We ran r2SCAN on sodium indate in R3̄m and found that its ρ_calc is 5.72 g cm⁻³, its energy above the convex hull of competing phases is -173 meV/atom and its cohesion energy is 4.16 eV/atom.

When NaGeBO4 in I-4 is calculated with r2SCAN, the ρ_calc is 3.55 g cm⁻³, the energy above the convex hull of competing phases is 6 meV/atom and the cohesion energy is 5.40 eV/atom.

When CoFeB₂ in Pmn2₁ is calculated with r2SCAN, the ρ_calc is 7.23 g cm⁻³, the energy above the convex hull of competing phases is 34 meV/atom, the cohesion energy is 5.69 eV/atom and the DOS at EF is 0.45 per eV per atom.

When potassium tetraborate in P1̄ is calculated with r2SCAN, the ρ_calc is 2.50 g cm⁻³, the energy above the convex hull of competing phases is -19 meV/atom and the cohesion energy is 6.13 eV/atom.

When Bi₂Ca₃O in Pbam is calculated with r²SCAN+rVV10, the ρ_calc is 5.81 g cm⁻³, the energy above the convex hull of competing phases is 124 meV/atom, the cohesion energy is 4.04 eV/atom and the DOS at EF is 0.24 per eV per atom.

When In₃Sc₇N₂ in I4/mmm is calculated with r2SCAN, the ρ_calc is 4.89 g cm⁻³, the energy above the convex hull of competing phases is 62 meV/atom, the cohesion energy is 4.84 eV/atom and the DOS at EF is 0.18 per eV per atom.

We ran r2SCAN on Rh₄SrSi₃ in P4/mmm and found that its ρ_calc is 7.29 g cm⁻³, its energy above the convex hull of competing phases is 28 meV/atom, its cohesion energy is 5.60 eV/atom and its DOS at EF is 0.34 per eV per atom.

We ran r²SCAN+rVV10 on BiIn₂Ba in Cmcm and found that its ρ_calc is 7.06 g cm⁻³, its energy above the convex hull of competing phases is 50 meV/atom, its cohesion energy is 3.10 eV/atom and its DOS at EF is 0.39 per eV per atom.

When NbHf₃C₄ in R3̄m is calculated with r2SCAN, the ρ_calc is 11.56 g cm⁻³, the energy above the convex hull of competing phases is 5 meV/atom, the cohesion energy is 7.98 eV/atom and the DOS at EF is 0.23 per eV per atom.

When rock-salt barium sulfide is calculated with r²SCAN+rVV10, the ρ_calc is 4.31 g cm⁻³, the energy above the convex hull of competing phases is -327 meV/atom and the cohesion energy is 5.10 eV/atom. In experiments on BaS (Fm-3m), the density is 4.25 g/cm³ and the cohesive energy is 226 kcal/mol (298 K).

We ran r2SCAN on Zr4CoN2 in Cmcm and found that its ρ_calc is 7.14 g cm⁻³, its energy above the convex hull of competing phases is 0 meV/atom, its cohesion energy is 6.53 eV/atom and its DOS at EF is 0.42 per eV per atom.

When CdHg₃S₄ in I4̄2m is calculated with r²SCAN+rVV10, the ρ_calc is 6.87 g cm⁻³, the energy above the convex hull of competing phases is 35 meV/atom and the cohesion energy is 2.33 eV/atom.

We ran r²SCAN+rVV10 on Bi₂Ba₅O₂ in P4/mmm and found that its ρ_calc is 6.19 g cm⁻³, its energy above the convex hull of competing phases is 42 meV/atom and its cohesion energy is 4.37 eV/atom.

When Al₂SrGe₂O₈ in P3̄ is calculated with r2SCAN, the ρ_calc is 3.63 g cm⁻³, the energy above the convex hull of competing phases is 12 meV/atom and the cohesion energy is 5.70 eV/atom.

When strontium metavanadate in Pnma is calculated with r²SCAN+U, the ρ_calc is 4.22 g cm⁻³ and the energy above the convex hull of competing phases is -5 meV/atom.

When CoCeSi₃ in I4mm is calculated with PBEsol, the ρ_calc is 6.03 g cm⁻³ and the DOS at EF is 0.69 per eV per atom.